* SnSiO4 [Pmn2_1], +1% biaxial strain in the (001) plane: DFT (PBE) electron effective mass 0.27 electron masses
* MgCdZn2Se4 [P3m1]: MACE-MPA-0 (machine-learned potential) bulk modulus 48 GPa